First-principles data

| compound | space group | system | theory | remark | density of states within about 0.4 eV of the Fermi level [states/eV per atom] | largest spin moment on one atom [μB] |
|---|---|---|---|---|---|---|
| Zr-Os-Co compound Zr2OsCo | R-3m, no. 166 | +1.5% biaxial strain in the (110) plane | HISS | not the ground state | 0.378 | 1.868 |